Computed values

r2SCAN on HSE06 geometries gives Al on Hf's site next to F on O's site in HfZrO4 in Pc (polar orthorhombic phase, Hf and Zr in alternate (001) planes, charge +1, spin 1/2, on the O site with 2 Hf and 1 Zr at a mean 2.11 Å, about C1 symmetry, nucleus: O with 1 Al at 1.88 Å and 2 Zr at 2.05 to 2.22 Å, 2.65 Å from the atom with the most spin) (remark: a lower, rearranged state exists; in a test radical the isotropic part was over 25% off the all-electron value) a Fermi contact hyperfine coupling a_iso of ¹⁷O of -9.75 MHz and a ¹⁷O dipolar hyperfine coupling T (A∥ = a_iso + 2T) of -8.25 MHz.
HSE06 gives a lanthanum–oxygen defect pair (La_Al–O_i) in alpha-aluminum(III) oxide (charge +2, spin 1, about C1 symmetry, nucleus: O with 4 Al at 1.86 to 2.02 Å, 4.81 Å from the atom with the most spin) a Fermi contact hyperfine coupling a_iso of ¹⁷O of -10.1 MHz, a ¹⁷O dipolar hyperfine coupling T (A∥ = a_iso + 2T) of -8.28 MHz, a quadrupolar coupling constant χ of oxygen-17 of 1.76 MHz, a η_EFG of 0.55, a Voronoi spin population of the atom of 0.093 electrons and a site-projected net spin of s character (PAW sphere) of 0.003 electrons.
HSE06 gives Ge on Si's site next to interstitial Cu in α-quartz SiO2 in P3221 (charge +2, spin 1/2, about C1 symmetry, nucleus: O with 2 Si at 1.63 to 1.66 Å, 2.46 Å from the atom with the most spin) a Fermi contact hyperfine coupling a_iso of ¹⁷O of -10.8 MHz, a ¹⁷O dipolar hyperfine coupling T (A∥ = a_iso + 2T) of -2.84 MHz, a quadrupolar coupling constant χ of oxygen-17 of -4.83 MHz, a η_EFG of 0.85, a Voronoi spin population of the atom of 0.013 electrons and a site-projected net spin of s character (PAW sphere) of 0.001 electrons.
PBEsol on HSE06 geometries predicts that Ru on Zr's site in monoclinic ZrO2 in P21/c (charge -1, spin 1/2, about C1 symmetry, nucleus: O with 1 Ru at 1.99 Å and 2 Zr at 2.02 to 2.14 Å, 1.99 Å from the atom with the most spin) has a Fermi contact hyperfine coupling a_iso of ¹⁷O of -1.36 MHz, a ¹⁷O dipolar hyperfine coupling T (A∥ = a_iso + 2T) of -7.02 MHz, a quadrupolar coupling constant χ of oxygen-17 of -3.22 MHz and a Voronoi spin population of the atom of 0.045 electrons.